| Formula | Symmetry | Case | Functional | Result |
|---|---|---|---|---|
| Ga6Te3SeS2 | - | 2D form | PET-OMat-S (machine-learned potential) | Γ-point frequency of the computational cell's topmost phonon branch 289.0 cm^-1 |
| monoclinic Ge2Sb2SeS4 | Cm, No. 8 | - | MACE-MPA-0 (machine-learned potential) | Γ-point frequency of the computational cell's topmost phonon branch 261.6 cm^-1 |
| Mg4Se3S | Pm-3m | - | PET-OMat-S (machine-learned potential) | Γ-point frequency of the computational cell's topmost phonon branch 228.4 cm^-1; E_mix (ref. MgS and MgSe, both Fm-3m) 16.40 meV per atom |
| cubic ordered Mg0.75Zn0.25O | Pm-3m, No. 221 | - | vdW-DF-cx | Γ-point frequency of the computational cell's topmost phonon branch 507.9 cm^-1; E_mix (ref. MgO and ZnO, both Fm-3m) -9.011 meV per atom |
| Tl2Ga2STe3 | Cmcm | - | MACE-MPA-0 (machine-learned potential) | Γ-point frequency of the computational cell's topmost phonon branch 298.0 cm^-1 |
| tetragonal ordered Ta0.5Nb0.5Te4 | P422, No. 89 | - | SevenNet-0 (machine-learned potential) | Γ-point frequency of the computational cell's topmost phonon branch 120.6 cm^-1 |
| NaCl-type yttrium monoselenide | - | - | PET-OMAD-S (machine-learned potential) | Γ-point frequency of the computational cell's topmost phonon branch 209.5 cm^-1 |
| InGaO3 | R3c | - | PBEsol | Γ-point frequency of the computational cell's topmost phonon branch 631.2 cm^-1; E_mix (ref. In2O3 and Ga2O3, both R-3c) 21.30 meV per atom |
| tetragonal ordered InAs0.5P0.5 | P-4m2, No. 115 | - | GFN1-xTB (tight binding) | Γ-point frequency of the computational cell's topmost phonon branch 326.4 cm^-1; E_mix (ref. InP and InAs, both F-43m) -25.58 meV per atom |
| tetragonal NiRuAl2 | P4/mmm, No. 123 | - | PET-OMat-S (machine-learned potential) | Γ-point frequency of the computational cell's topmost phonon branch 398.8 cm^-1 |
| Ac4O4BrCl3 | I4mm | - | MACE-MPA-0+D3(BJ) (machine-learned potential) | Γ-point frequency of the computational cell's topmost phonon branch 495.5 cm^-1; E_mix (ref. AcOCl and AcOBr, both P4/nmm) 5.38 meV per atom |
| tetragonal Pt2CdIn3Zn2 | I4mm, No. 107 | - | PET-MAD-S 1.6 (machine-learned potential) | Γ-point frequency of the computational cell's topmost phonon branch 221.1 cm^-1; E_mix (ref. PtCd2Zn and PtIn2Zn, both P4/mmm) -23.78 meV per atom |